| compound | system | theory | remark | barrier for 10 Å migration out of its deepest site [eV] |
|---|---|---|---|---|
| an extra Ag atom in organosilicate glass (SiCOH) with one methyl group to each Si | charge 0, mean over cells | HSE06 on r2SCAN geometries | not checked against measurements; the glass is a bond-switching model | 0.52 |